Calculated properties

Q: What does r²SCAN+rVV10 give for a rearranged form of fluorinated α-Al2O3(1-102), with terminal F and bridging F, after replacing 3.3 O per nm² by 2 F each (periodic surface cell, 1.22 nm² in area) (remark: a rebuilt layer, which a real surface needn't reach)?
A: The highest occupied state of the slab's upper half relative to the vacuum level is -8.85 eV and the CBM of the slab's upper half vs. vacuum is -2.62 eV.

Q: What does r²SCAN+rVV10 give for initially bare GaN(10-10), after adsorbing 6.1 HBr per nm² (0.99 nm² cell)?
A: The highest occupied state of the slab's upper half relative to the vacuum level is -6.29 eV and the CBM of the slab's upper half vs. vacuum is -4.01 eV.

Task: estimate the HSE06//r²SCAN+rVV10 result for F/Si(111), coverage 1.3 F nm⁻², adsorbed on the clean 2×2 adatom/rest-atom reconstruction (periodic surface cell, 1.53 nm² in area) (remark: r2SCAN+rVV10 missed its lab check on level shifts).
Answer: highest occupied state of the slab's upper half relative to the vacuum level -5.45 eV and CBM of the slab's upper half vs. vacuum -4.45 eV